With DFT (LDA), we obtain for silicon-doped tetragonal-phase Hf0.5Zr0.5O2 (P42/nmc), doping level 6.25% of cation sites (clamped to the polar phase's (111) plane at +2% biaxial strain, in its own lowest orientation, one quasi-random Hf15Zr15Si2O64 cell) (remark: not checked against measurements; the tetragonal cell is distorted, and is tetragonal only on average) a computed bandgap energy (counting any defect levels) of 4.12 eV.
With DFT-PBEsol, we obtain for anatase TiO2 ((001) film at -2% biaxial strain, space group I41/amd) (remark: not checked against measurements) a computed bandgap energy of 2.34 eV.
Calculations on polar orthorhombic (Pca21) ZrO2 with Ca on 3.12% of the cation sites and compensating vacancies on 1.56% of the O sites ((111) film at -2% biaxial strain, one quasi-random Zr31CaO63 cell) with DFT-PBEsol (remark: not checked against measurements) yield a computed bandgap energy (counting any defect levels) of 3.54 eV.
With rev-vdW-DF2 with spin-orbit coupling, we obtain for the PtS2 (top)/H-MoTe2 (bottom) bilayer with antiparallel alignment and AbA BaC stacking (sites lettered from the bottom, anions in capitals, strained to a common lattice) (remark: not checked against measurements) a computed bandgap energy of 0.51 eV.
Calculations on Zn0.67Mg0.33O in the wurtzite structure with 2.08% of its O atoms removed without charge compensation (stress-free, one quasi-random Zn32Mg16O47 cell, uniform polarization reversal through the layered hexagonal structure) with HSE06 on r2SCAN+rVV10 geometries yield a computed bandgap energy (at the transition state) of 2.50 eV.
With HSE06 on r2SCAN+rVV10 geometries, we obtain for Co-doped polar orthorhombic HfO2 (Pca2₁) with Co on 6.25% of cation sites and charge-compensating vacancies on 3.12% of O sites (stress-free, one quasi-random Hf30Co2O62 cell, uniform polarization reversal with oxygen crossing the cation planes, through Pbcm) a computed bandgap energy (at the transition state) of 4.07 eV.
With HSE06 on r2SCAN+rVV10 geometries, we obtain for defective TiO2 (structure type α-PbO2) with 1 O missing and 2 Ti substituted by Bi in 12 f.u. (lowest arrangement found, stress-free, space group P-1) (remark: not checked against measurements; the α-PbO2-type cell is partly reconstructed; the α-PbO2-type cell's phonons weren't tested) a computed bandgap energy of 3.64 eV.
Calculations on the tetragonal (P42/nmc) phase of ZrO2 doped with Sb on 6.25% of cation sites, with 1.56% of the O sites vacant for charge compensation (stress-free, one quasi-random Zr30Sb2O63 cell) with DFT-PBEsol (remark: not checked against measurements; the tetragonal cell is distorted, and is tetragonal only on average) yield a computed bandgap energy (counting any defect levels) of 2.87 eV.
Calculations on w-Al0.75Sc0.25N:La with La at 8.33% of cation sites ((0001) film at 0% biaxial strain, one quasi-random Al32Sc12La4N48 cell, lowest unconstrained path found for polarization reversal in 48 formula units) with HSE06 on r2SCAN+rVV10 geometries yield a computed bandgap energy (at the transition state) of 3.81 eV.
With HSE06 on r2SCAN+rVV10 geometries, we obtain for perovskite PbTiO3 ((001) film at -2% biaxial strain, space group P4mm) (remark: not checked against measurements) a computed bandgap energy of 2.95 eV.
With r2SCAN+rVV10, we obtain for Cr-doped monoclinic HfO2 (P21/c) with Cr on 18.8% of cation sites and charge-compensating vacancies on 4.69% of O sites (stress-free, one quasi-random Hf26Cr6O61 cell) (remark: not checked against measurements) a computed bandgap energy (counting any defect levels) of 1.77 eV.
With HSE06 on r2SCAN+rVV10 geometries, we obtain for wurtzite Al0.67Sc0.33N with Gd on 2.08% of the cation sites (stress-free, one quasi-random Al31Sc16GdN48 cell, lowest unconstrained path found for polarization reversal in 48 formula units) (remark: 4f levels left out) a computed bandgap energy (at the transition state) of 3.91 eV.
Calculations on an antiparallel PtSe2/HfS2 heterobilayer with AbC AcB stacking (PtSe2 on top) (sites lettered from the bottom, anions in capitals, strained to a common lattice) with r2SCAN+rVV10 (remark: not checked against measurements) yield a computed bandgap energy of 0.78 eV.
With HSE06 on r2SCAN+rVV10 geometries, we obtain for w-GaN:Y with Y at 16.7% of cation sites ((0001) film at -2% biaxial strain, one quasi-random Ga40Y8N48 cell) (remark: this method missed its lab check) a computed bandgap energy (counting any defect levels) of 3.27 eV.
Calculations on Mg-doped polar orthorhombic ZrO2 (Pca2₁) with Mg on 3.12% of cation sites and charge-compensating vacancies on 1.56% of O sites ((001) film at -2% biaxial strain, one quasi-random Zr31MgO63 cell) with HSE06 on r2SCAN+rVV10 geometries (remark: not checked against measurements) yield a computed bandgap energy (counting any defect levels) of 5.17 eV.
With optB86b-vdW, we obtain for parallel-stacked bilayer GaSe in the AbbA BccB configuration (sites lettered from the bottom, anions in capitals) (remark: not checked against measurements) a computed bandgap energy of 1.46 eV.
Calculations on zinc blende AlN co-doped with 25% Zn and 25% Si on the cation sites (stress-free, one quasi-random Al24Zn12Si12N48 cell) with HSE06 on r2SCAN+rVV10 geometries (remark: this method missed its lab check) yield a computed bandgap energy (counting any defect levels) of 3.22 eV.
With DFT (LDA), we obtain for sphalerite-type AlN with Cr occupying 33.3% of the cation sublattice (stress-free, one quasi-random Al32Cr16N48 cell) (remark: the same calculation in HSE06 missed its lab check; an electronic state is unsure; a structure has almost no gap, so the k-mesh may be too coarse) a computed bandgap energy (counting any defect levels) of 0.00 eV.
Calculations on polar orthorhombic (Pca21) Hf0.5Zr0.5O2 with Gd on 6.25% of the cation sites and F on 3.12% of the anion sites (stress-free, one quasi-random Hf15Zr15Gd2O62F2 cell) with HSE06 on r2SCAN+rVV10 geometries (remark: not checked against measurements; 4f levels left out) yield a computed bandgap energy (counting any defect levels) of 5.71 eV.
With HSE06 on r2SCAN+rVV10 geometries, we obtain for antipolar Pbca-HfO2 with 6.25% of the host cations replaced by aluminum and 1.56% of the oxygen sites left vacant to compensate (clamped to the polar phase's (001) plane at +2% biaxial strain, in its own lowest orientation, one quasi-random Hf30Al2O63 cell) (remark: not checked against measurements) a computed bandgap energy (counting any defect levels) of 5.39 eV.
With HSE06 on r2SCAN+rVV10 geometries, we obtain for w-Al0.75Sc0.25N:Ga with Ga at 8.33% of cation sites ((0001) film at -2% biaxial strain, one quasi-random Al32Sc12Ga4N48 cell, lowest unconstrained path found for polarization reversal in 48 formula units) a computed bandgap energy (at the transition state) of 4.38 eV.
With DD-PBE0 on r2SCAN+rVV10 geometries, we obtain for Be/Sb co-substituted rutile TiO2 (1 Be and 2 Sb per 8 f.u., each replacing one Ti) (lowest arrangement found, stress-free, space group P1) (remark: not checked against measurements; the rutile cell is partly reconstructed) a computed bandgap energy of 3.55 eV.
Calculations on polar orthorhombic (Pca21) HfO2 with La on 12.5% of the cation sites and compensating vacancies on 3.12% of the O sites ((001) film at -2% biaxial strain, one quasi-random Hf28La4O62 cell) with HSE06 on r2SCAN+rVV10 geometries (remark: not checked against measurements; the polar phase is strongly distorted) yield a computed bandgap energy (counting any defect levels) of 5.56 eV.
Calculations on Pca2_1 ZrO2:Ca with 3.12% Ca on the cation sublattice and 1.56% compensating plus 3.12% uncompensated V_O on the O sublattice (stress-free, one quasi-random Zr31CaO61 cell) with DFT (LDA) (remark: not checked against measurements) yield a computed bandgap energy (counting any defect levels) of 1.15 eV.